At the DFT-r2SCAN level, a neutral vacant Sc site (Va<sub>Sc</sub>) in ReO3-type scandium fluoride (scandium chemical potential at its upper limit) shows an unrelaxed E<sub>form</sub> of 21.80 eV and a ΔM<sub>tot</sub> of 1 μB. According to r2SCAN+rVV10 with HSE06 band edges, Se vacancy in CdInPSe (R3m) (in the growth that favours it most) has a ΔH<sub>f</sub> (E<sub>F</sub> = E<sub>VBM</sub> + E<sub>g</sub>/2) of 1.38 eV. According to DFT-r2SCAN, a neutral vacant W site (Va<sub>W</sub>) in wolframite-type magnesium tungstate (P2/c) (tungsten chemical potential at its upper limit) has a defect formation energy of 14.23 eV. At the DFT-HSE06 level, a F dopant on an O site (F<sub>O</sub>) in AlGaO<sub>4</sub>Zn (Imma) (Wyckoff site 8h, x = 0, y = 0.03, z = 0.24) shows a (0/+) donor level above the valence band of 5.05 eV and a (0/+) donor level below the conduction band of 0.05 eV.